Computed values

Q: What does PBEsol give for a (100)-oriented surface of Ca1 F6 Mn1 (space group C2/m, #12) (7.8 Å film)?
A: The VBM depth below vacuum is 8.19 eV.

Q: What does r²SCAN give for a (110)-oriented surface of K3 Nb1 O2 S2 (space group Fmm2, #42) (6.9 Å film)?
A: The VBM depth below vacuum is 5.43 eV.

Q: What does HISS+SOC give for a (100)-oriented surface of Na2 O4 U1 (space group Pbam, #55) (5.7 Å film)?
A: The VBM depth below vacuum is 6.95 eV.

Q: What does HISS give for a free-standing 2D crystal of Mo2 Nb2 S3 Se5 (space group Cm, #8) (1 layer) (remark: doubtful)?
A: The VBM depth below vacuum is 6.34 eV.

Q: What does vdW-DF2 give for a (010)-oriented surface of Bi1 Cu1 S3 Sr1 (space group P21/m, #11) (5.9 Å film)?
A: The VBM depth below vacuum is 4.72 eV.

Q: What does HSE06 give for the (010) surface of Cs4IrO4 (space group C2/m) (13.3 Å film)?
A: The VBM depth below vacuum is 3.78 eV.

Q: What does vdW-DF2 give for a film with its surfaces parallel to the (001) planes of Lu2 O5 Zr1 (about 11 Å thick (on the ordered crystal's own axes))?
A: The VBM depth below vacuum is 4.92 eV.

Q: What does rVV10 give for a free-standing 2D crystal of Sn1 Te1 (space group Pnma, #62) (2 layers)?
A: The VBM depth below vacuum is 4.40 eV.

Q: What does HSE12s give for a (110)-oriented surface of Cd1 S2 Zn1 (space group I-42d, #122) (6.0 Å film)?
A: The VBM depth below vacuum is 6.67 eV.

Q: What does rev-vdW-DF2 give for a (100)-oriented surface of Pb1 Se1 Sn4 Te4 (space group I4/mmm, #139) (8.8 Å film)?
A: The VBM depth below vacuum is 4.57 eV.

Task: estimate the r²SCAN result for a (11-20)-oriented surface of Cl1 F2 K1 (space group R-3m, #166) (13.0 Å film).
Answer: VBM depth below vacuum 6.76 eV

Q: What does r²SCAN give for a free-standing 2D crystal of F3 O1 V1?
A: The VBM depth below vacuum is 10.25 eV.

Q: What does mTASK give for the (100) surface of In4GaAs2Sb3 (space group Imm2) (4.4 Å film)?
A: The VBM depth below vacuum is 4.92 eV.

Task: estimate the PBEsol result for the (010) surface of CaH2PbO2Br2 (space group Cm) (7.8 Å film).
Answer: VBM depth below vacuum 5.83 eV

Task: estimate the rVV10 result for a free-standing 2D crystal of Br6 Re1 Tl2 (space group C2/m, #12) (1 layer) (remark: not the ground state).
Answer: VBM depth below vacuum 5.81 eV

Task: estimate the BLYP+D3 result for the (10-10) surface of Na3LuCl6 (space group R-3) (8.1 Å film).
Answer: VBM depth below vacuum 6.53 eV

Q: What does PBEsol give for a (110)-oriented surface of Ca2 O3 Zn1 (space group Cmc21, #36) (11.2 Å film) (remark: doubtful: the cells may differ in a second way, such as a distortion that only some of them made, so their differences needn't come from the stated change)?
A: The VBM depth below vacuum is 3.59 eV.

Q: What does vdW-DF-C09 give for the (100) surface of RbAgO2 (space group C2/c) (9.8 Å film)?
A: The VBM depth below vacuum is 4.90 eV.

Task: estimate the MS-PBEl result for the (11-20) surface of Al4P3As (space group P3m1) (5.8 Å film).
Answer: VBM depth below vacuum 5.77 eV

Task: estimate the PBEsol result for a (010)-oriented surface of H2 K1 N1 (space group P21212, #18) (10.5 Å film).
Answer: VBM depth below vacuum 3.04 eV

Task: estimate the HSE06 result for a (11-20)-oriented surface of Ba1 Fe1 I1 O6 (space group P312, #149) (5.2 Å film) (remark: not the ground state; doubtful: the cell isn't fully relaxed).
Answer: VBM depth below vacuum 6.84 eV

Q: What does SG4 give for a (10-10)-oriented surface of Au1 Ca1 Sb1 (space group P63mc, #186) (4.0 Å film)?
A: The VBM depth below vacuum is 3.38 eV.

Task: estimate the HSE12s result for a (001)-oriented surface of Cu1 F3 Na1 (space group Pnma, #62) (8.1 Å film).
Answer: VBM depth below vacuum 8.74 eV

Task: estimate the MVS result for a (010)-oriented surface of α-OsP4 (space group P21/c, #14) (18.7 Å film).
Answer: VBM depth below vacuum 5.80 eV